Formula, Symmetry, Case, Theory, Volume per atom [A^3/atom]
CsCl-type PdIn, -, -, PET-OMAD-S (machine-learned potential), 17
K2SnBr6, Fm-3m, at 2 GPa, MACE-MPA-0 (machine-learned potential), 31